Task: estimate the rev-vdW-DF2 result for Cl on Se's site beside a vacancy of Se in the same plane in free-standing monolayer 2H-MoSe2.
Answer: most stable charge state for E_F at midgap 0.00 e

Q: What does one-shot HSE06 on r²SCAN+rVV10 orbitals and geometries give for a free-standing (101) slab of polar orthorhombic (Pca21) HfO₂ with 8 cation layers (polarized along c, with F⁻ and H⁺ adsorbed on the positive and negative surfaces respectively, each at a coverage of 1 per 36 Å²) (remark: not checked against measurements; the bare film is only metastable)?
A: The energy of reaction of the pristine film with HF, per charge pair formed on its faces (negative if exothermic) is -3.561 eV.

Task: estimate the TASK on r²SCAN geometries result for zinc-blende SiC (3C, F-43m) with 6.25% O substitution on the Si sublattice (3.0×10²¹ dopants/cm³) (ordered neutral dopants, lattice constants fixed at pristine r2SCAN values, dopant site symmetry mm2, SOC neglected) (remark: not checked against measurements).
Answer: calculated mean energy of the 2nd-lowest spin-majority impurity band within the band gap above the VB edge 0.59 eV, calculated minimum energy of the second-lowest majority-spin defect band within the gap, measured from the valence-band edge 0.43 eV, calculated upper edge of the second-lowest majority-spin in-gap impurity band relative to the VBM 0.80 eV, band filling of the second-lowest majority-channel impurity band inside the gap 100 %, O projection of the second majority-spin impurity band up from the bottom of the gap 22 % and weight of the second-lowest majority-spin in-gap impurity band on the atoms neighboring O 44 %

Task: estimate the HSE06 on r²SCAN geometries result for interstitial Ge in amorphous TiO₂ (q = +4, mean over supercells) (remark: not checked against measurements; a learned potential made the glass; a lower path may be missing).
Answer: E_m for migration 10 Å away from the lowest-energy site 2.93 eV

Q: What does PBEsol give for the band of the O-H stretch of hydrogen-bonded OH bonded to Si (the highest in wavenumber of 3 such; one mode per cell) at the reacting site before the step O-H* + (O)2Hf(NEtMe)2* → (O)3Hf(NEtMe)* + HNEtMe (earlier: Hf(NEtMe)4 binds at O-H and loses NEtMe as HNEtMe, then the grafted group loses NEtMe as HNEtMe to another O-H) on amorphous SiO2 with 4.1 OH per nm² (1.5 nm² cell) (remark: not checked against measurements; one small patch, and a learned potential made the glass; rough, from few k-points)?
A: The I_IR per cell (in-plane, x + y) is 1300 km/mol.

Task: estimate the PBEsol ΔSCF on r²SCAN+rVV10 geometries result for a C atom (bonded to H, 2 C and Zr; one of 5 alike) of intact adsorbed ZrCp(NMe2)3 on Mo(110)-(2×1) with 0.5 ML of O in threefold hollow sites (areal coverage of 0.89 per square nanometer) (remark: not checked against measurements; at best metastable, as a reacted form is lower; a charge-transfer final state, so the main line may lie higher).
Answer: core-level C 1s binding-energy shift (relative to C bonded to H, 2 C and Zr in gaseous ZrCp(NMe2)3, after adding the adsorbate-free surface's work function) 0.18 eV

Q: What does r²SCAN give for I at a substitutional site (ISi) in diamond cubic Si (Fd3̄m) (charge state +2, 1 unpaired electron)?
A: The I off-site displacement Δr is 0.01 Å.

Q: What does harmonic transition-state theory on optB88-vdW//rev-vdW-DF2 give for the loss of one ligand from Al(N(CH₃)₂)3* to form Al(N(CH₃)₂)2* and N(CH₃)₂* on aluminum/ruthenium-terminated RuAl(110) (remark: the same calculation in rev-vdW-DF2 missed its lab check on barriers)?
A: The log10(k_f/s⁻¹) at 200 °C is 7.2, the log10(k_f/s⁻¹) at 300 °C is 8.3, the log10(k_f/s⁻¹) at 400 °C is 9.1, the 300 °C reverse rate constant per site at unit coverages, log10(k/s⁻¹) is 10.4 and the log10 of the reaction probability per incident gas molecule at 300 °C is 0.0.

Task: estimate the r²SCAN with HSE06 band edges result for a C substitutional on Al (CAl) in ordered Ga₀.₂₅Al₀.₇₅P (P4̄3m) (atomically ordered alloy) (remark: a charge may not be stable; this method missed its lab check).
Answer: (+/0) defect level above the top of the valence band 1.62 eV, (+/0) defect level below the bottom of the conduction band 0.69 eV, (0/-) defect level above the top of the valence band 1.86 eV and (0/-) defect level below the bottom of the conduction band 0.45 eV

Task: estimate the HSE06 result for the N–N complex (NC–NC) in diamond (C) (charge +1, spin 1/2, about D3d symmetry, nucleus: C with 4 C at 1.53 to 1.54 Å, 2.92 Å from the atom with the most spin, mean of 6 alike).
Answer: ¹³C Fermi contact term a 0.43 MHz, dipolar part of the ¹³C hyperfine interaction, (A∥ − A_iso)/2 0.50 MHz and spin-up minus spin-down electron count in the atom's Voronoi cell 0.000 electrons

Q: What does HSE06 give for Co on In's site in bixbyite In2O3 (Ia-3) (on the In site with 6 O neighbours at a mean 2.18 Å, net spin 1 μB at charge +1 and 2 μB at charge 0, in a metastable form at charge 0) (remark: a lower electronic state was found; the host also self-traps holes; such energies were too low in their lab check)?
A: The vertical emission energy for radiative capture of a hole by the defect in charge state 0 is 0.25 eV and the vertical valence-band-to-defect transition energy, initial charge +1 is 2.23 eV.

Q: What does BEEF-vdW on rev-vdW-DF2 geometries give for an ordered monolayer of the phosphonic acid C4H11O3P (R-PO(OH)2 → RPO3H* + H*, R = butyl, H* on a surface anion) on alpha-phase Al₂O₃ with a clean exposed (11̄02) plane (remark: not checked against measurements; a small difference, which magnifies errors; at one density or more, protons moved, so the layer isn't quite the equation's product)?
A: The reaction energy per additional molecule as coverage goes from 2.74 to 4.11 nm⁻² (negative if favourable) is -3.5 eV.